First-principles data

Task: estimate the r²SCAN on HSE06 geometries result for Ga on In's site next to N on O's site in bixbyite In2O3 (Ia-3) (charge +2, spin 1/2, on the In site with 6 O at a mean 2.19 Å, about C1 symmetry, nucleus: In with 6 O at 2.13 to 2.34 Å, 3.32 Å from the atom with the most spin).
Answer: NQCC of ¹¹⁵In 182 MHz and site spin magnetisation (Voronoi-cell integration) 0.011 electrons

Task: estimate the DFT-HSE06 result for Co on Ge's site in diamond-cubic Ge (Fd-3m) (neutral, 1 unpaired electron) (remark: from a small supercell, whose images affect the defect strongly).
Answer: shortest Co–Ge interatomic distance 2.38 Å, bond-stretching force constant k between Co and its nearest Ge neighbor 6.9 eV/Å², distance from Co to each of its 2nd to 4th closest Ge neighbours 2.40 Å and bond-stretching force constant between cobalt and each of its 2nd to 4th closest germanium atoms 5.1 eV/Å²

Task: estimate the r²SCAN+rVV10 result for monoclinic (P21/c) ZrO2 with C on 3.12% of the anion sites and compensating vacancies on 3.12% of the O sites (stress-free, Zr32C2O60 cell).
Answer: mean strain-clamped static permittivity, electronic plus ionic 19.7, lowest principal static dielectric constant at constant strain 17.4, intermediate principal value of the clamped static dielectric tensor 20.7 and largest principal static relative permittivity ε^S 20.9

Q: What does HISS give for an N vacancy near the Si2N2O-on-Si(001) interface after O addition to the defect (0.2 Å into the Si from interface 1) (remark: one site in one model; not checked against measurements)?
A: The binding energy of O relative to a free O atom (positive if bound), charge state 0 before and after binding is 7.95 eV and the BE relative to gas-phase atomic O (E_C − E_F = 0 in Si, positive = favorable binding) is 7.62 eV.

Q: What does DFT-HSE06 give for O-deficient site (V_O) with added F close to the a-La2O3/a-SiO2 interface (0.3 Å into the amorphous SiO2 from interface 1) (remark: one site in one model; not checked against measurements)?
A: The binding energy of F relative to a free F atom (positive if bound), charge state +1 before and after binding is 6.98 eV, the binding energy of F relative to a free F atom (positive if bound), charge state 0 before and after binding is 4.58 eV, the energy required to remove the F atom to a free atom, with the Fermi level at the VBM of amorphous La2O3 is 4.21 eV and the energy released on binding a free F atom, with the Fermi level at mid-gap of amorphous La2O3 is 6.57 eV.

Q: What does DFT-r2SCAN give for Au substituting for Ga at the Ga core of an intrinsic (vacancy-type) Frank partial in gallium monoarsenide (F-43m, cubic) (Burgers vector 1/3⟨111⟩, line along ⟨110⟩, fault plane (111), lowest core structure found, one defect per 16.0 Å of line) (remark: not checked against measurements)?
A: The 0/-2 charge-state transition energy at the dislocation core, referenced to the bulk valence band edge is 0.76 eV, the (+1/0) transition level above the bulk valence band maximum for the defect in bulk material is 0.02 eV, the (0/-1) transition level above the bulk valence band maximum for the defect in bulk material is 0.27 eV and the (-1/-2) transition level above the bulk valence band maximum for the defect in bulk material is 0.57 eV.

Task: estimate the PBE0-D3(BJ)//ωB97X-D3(BJ) result for gaseous Co(CH3)(CO)3.
Answer: triplet energy relative to the singlet state 10.3 kJ mol⁻¹

Task: estimate the HSE06 on r²SCAN geometries result for an O atom (bonded to 4 Zn; 3.78 Å from the defect) at an O vacancy (charge 0; the missing O was bonded to 1 In and 3 Zn; nearest metals Zn at 1.6 Å, Zn at 2.1 Å, Zn at 2.3 Å, In at 2.6 Å and Zn at 3.3 Å) in amorphous indium zinc oxide with an atomic In:Zn ratio of 1:5 (remark: such values missed their lab check; a learned potential made the glass).
Answer: ¹⁷O C_Q 1.38 MHz

Q: What does binary-encounter-Bethe (BEB) theory on G0W0 levels//ωB97X-D3(BJ) give for gaseous FNO (name: nitrosyl fluoride) (remark: not checked against measurements)?
A: The electron impact energy at maximum σ_ion is 110 eV.

Q: What does harmonic transition-state theory on r²SCAN+rVV10//rev-vdW-DF2 give for the reaction Ir(EtCp)(cod)* → Ir(cod)* + (EtCp)* on Ir(211) (cod: 1,5-cyclooctadiene) (remark: the same calculation in rev-vdW-DF2 missed its lab check on barriers; an adsorbate's ring lies on the surface, and has nearly left its metal)?
A: The log10(k_f/s⁻¹) at 200 °C is 7.7, the log10(k_f/s⁻¹) at 300 °C is 8.8 and the log10(k_f/s⁻¹) at 400 °C is 9.5.

Task: estimate the rev-vdW-DF2 result for subsurface interstitial N under the Mo(111) surface (the most weakly bound atom of an adsorbed layer of 9.7 N atoms/nm² (5 per cell), with the others left on the surface, most stable site up to 2.15 Å deep) (remark: the layer reconstructs the surface, and other reconstructions may be lower; metastable, as a structure with one of the layer's atoms under the surface lies lower).
Answer: largest N-induced displacement of a host atom (all N atoms in the cell combined) 1.33 Å and total host strain energy E_strain from all N atoms in the cell 5.34 eV

Q: What does RPBE//r²SCAN+rVV10 give for the etch step *NbOCl + *Cl → NbOCl2(g) (the Nb is an adatom, and takes Cl from the terrace) on Nb(110) with 3.3 Cl per nm² on its terrace (1.23 nm² cell) (remark: not checked against measurements)?
A: The activation energy is 0.52 eV.